rhombohedral Sb2Se2Te (R-3m, No. 166) (uniaxially strained by -3% along [0001], zero transverse strain) was studied in DFT-LDA, where its strain energy equals 5.637 meV/atom and its uniaxial stress (tension positive) equals -2.291 GPa.
Within SevenNet-l3i5 (machine-learned potential), trigonal SnGeSiO6 (P312, No. 149) is found to have a volume per atom of 10.0 Å3/atom.
rhombohedral In6AlAs6Bi (R3m, No. 160) was studied in DFT (PBEsol), where its volume per atom equals 28.6 Å3/atom.
Within r²SCAN+D3(BJ), rhombohedral MgCaO2 (R-3m, No. 166) is found to have an ε(0) of 12.3.